Computed values

alpha-quartz GeO2 in P3121, N on O's site next to Y on Ge's site, charge +1, spin 1/2, about C1 symmetry, nucleus: Ge with 3 O at 1.73 to 1.79 Å and 1 N at 1.89 Å, part of the defect, 1.89 Å from the atom with the most spin by r2SCAN on HSE06 geometries (remark: a lower, rearranged state exists; the isotropic part lacks core polarization) => isotropic ⁷³Ge hyperfine coupling a 20.4 MHz, axial ⁷³Ge hyperfine coupling b (A∥ = a + 2b) 0.60 MHz
alpha-Ge, substitutional nitrogen next to substitutional carbon, at the measured lattice, charge -2, spin 1/2, about C1 symmetry, nucleus: Ge with 4 Ge at 2.45 to 2.53 Å, 2.53 Å from the atom with the most spin by PBEsol on HSE06 geometries (remark: probably depends on the cell's size; rough, as it's sensitive to the k-mesh; the isotropic part lacks core polarization) => isotropic ⁷³Ge hyperfine coupling a -18.5 MHz, axial ⁷³Ge hyperfine coupling b (A∥ = a + 2b) -2.66 MHz